Simulation summary

Crystal  Symmetry  Method  Bulk modulus [GPa]
SrMg3(P2O7)2  P21/c  r2SCAN meta-GGA  94
Co3Pd  No. 194  r2SCAN meta-GGA  204
CaFe2Al2C  No. 123  r2SCAN meta-GGA  101
SrAlON  No. 29  r2SCAN meta-GGA  115